* C1 La2 Pb2 Ru2 (#12), at a pressure of 2 GPa: HSE06 hybrid DFT DOS near E_F (about ±0.2 eV) 0.393 states/eV per atom
* Ba1 Co2 O6 Sr1 (#123), input structure in space group P4/mmm: AM05 DOS near E_F (about ±0.2 eV) 0.713 states/eV per atom, near-E_F spin polarization -74.27 %, largest on-site spin moment 1.896 μB
* Cu2 V1 (#71): HISS DOS near E_F (about ±0.2 eV) 0.270 states/eV per atom, mean Fermi velocity ⟨v_F⟩ 5.633 10⁵ m/s
* Br4 Cl2 Ir1 Rb2 (#139): MS-PBEl DOS near E_F (about ±0.2 eV) 0.698 states/eV per atom, near-E_F spin polarization -82.99 %, largest on-site spin moment 0.621 μB
* Ir2O2BrCl3 (C2): DFT-LDA DOS near E_F (about ±0.2 eV) 0.641 states/eV per atom
* S1 Te5 Y4 (#12), lattice fixed to that of Sc4STe5: r2SCAN meta-GGA DOS near E_F (about ±0.2 eV) 0.190 states/eV per atom
* Ir1 La3 Ni2 Pb3 (#189), (0001) in-plane biaxial strain of -2.25%, no out-of-plane cell relaxation: r2SCAN-L DOS near E_F (about ±0.2 eV) 0.467 states/eV per atom
* Al3 La1 Mg4 (#123), biaxial ε_∥ = -3%, (100) plane: DFT (PBEsol) DOS near E_F (about ±0.2 eV) 0.351 states/eV per atom, E(ε) − E(0) 12.46 meV atom⁻¹, avg. in-plane stress (+ = tension) -3.049 GPa
* Ge2 Pb1 Si1 (#25), biaxial ε_∥ = +0.75%, (001) plane: LAK DOS near E_F (about ±0.2 eV) 0.040 states/eV per atom
* CrFe3Te4 (P-43m): MGGAC DOS near E_F (about ±0.2 eV) 0.438 states/eV per atom, near-E_F spin polarization 96.04 %, largest on-site spin moment 2.557 μB
* Nb9 Ti1 (#123): DFT-LDA DOS near E_F (about ±0.2 eV) 1.672 states/eV per atom
* Mo2 Nb1 S3 Se3 (#156): r2SCAN-L DOS near E_F (about ±0.2 eV) 0.323 states/eV per atom
* C2 Sc3 (#164): optB88-vdW DOS near E_F (about ±0.2 eV) 0.408 states/eV per atom
* FeI3 (iron triiodide) (#193), lattice fixed to that of RuI3: rMS-RPBEl (remark: doubtful) DOS near E_F (about ±0.2 eV) 0.745 states/eV per atom
* Cu1 Pt5 (#123): HSE06 hybrid DFT DOS near E_F (about ±0.2 eV) 0.955 states/eV per atom, modulus of rigidity (Hill average) 48.56 GPa, Young's modulus (Voigt–Reuss–Hill average) 136.7 GPa, single-crystal elastic constant C11 329.1 GPa, single-crystal elastic constant C12 193.8 GPa, single-crystal elastic constant C13 221.0 GPa
* TaRh2Al (P4/mmm), -1% uniaxial strain along [110]: r2SCAN meta-GGA DOS near E_F (about ±0.2 eV) 0.470 states/eV per atom, mean Fermi velocity ⟨v_F⟩ 6.306 10⁵ m/s, E(ε) − E(0) 1.019 meV atom⁻¹, applied uniaxial stress (σ > 0 for tension) -2.386 GPa
* Ga4 Ir1 Pt1 Sr2 (#38): revTPSS DOS near E_F (about ±0.2 eV) 0.448 states/eV per atom
* Hf1 Ir1 Pd1 (#63): r2SCAN+rVV10 DOS near E_F (about ±0.2 eV) 0.525 states/eV per atom
* Ag2 Pt1 Sn4 (#12): OFR2 DOS near E_F (about ±0.2 eV) 0.312 states/eV per atom
* S3 Sn2 Te3 Zr1 (#156): mTASK DOS near E_F (about ±0.2 eV) 0.149 states/eV per atom
* Ba2 Pd1 Ru1 Zn1 (#44), lattice fixed to that of Ca2RuPdZn: DFT (PBEsol) DOS near E_F (about ±0.2 eV) 0.332 states/eV per atom
* Au3 Pt4 Si1 (#123), at a pressure of 9 GPa: vdW-DF-cx DOS near E_F (about ±0.2 eV) 0.476 states/eV per atom
* Ga3 La2 Ni4 Zn1 (#115): TPSS DOS near E_F (about ±0.2 eV) 0.792 states/eV per atom
* Ag4 Sn1 (#12), biaxial ε_∥ = +2.4%, (100) plane: r2SCAN meta-GGA DOS near E_F (about ±0.2 eV) 0.249 states/eV per atom, avg. in-plane stress (+ = tension) 1.509 GPa